TiNb2Fe2Pd (space group I4mm, #107) by DFT (r2SCAN) (remark: doubtful: the cells may be in different spin or electronic states, so their differences needn't come from the stated change) → mixing enthalpy with respect to P4/mmm Ti3Fe2Pd and P4/mmm Nb3Fe2Pd 36.19 meV atom⁻¹